{"formula": "orthorhombic ordered Mg0.75Cd0.25O", "sg": "Pmn21, #31", "case": "(110) surface plane", "xc": "r2SCAN", "surface energy per unit area [J m⁻²]": 1.35}
{"formula": "PbY8Ta3O21", "sg": "C2", "case": "(11-1) surface", "xc": "r2SCAN", "remark": "may be polar", "surface energy per unit area [J m⁻²]": 1.21}
{"formula": "orthorhombic Nb6O", "sg": "Pmma, #51", "case": "(301) surface plane", "xc": "r2SCAN", "surface energy per unit area [J m⁻²]": 2.27}
{"formula": "rhombohedral In5NaSe10Tl4", "sg": "R-3m, #166", "case": "(0001) surface plane", "xc": "r2SCAN+rVV10", "surface energy per unit area [J m⁻²]": 0.35}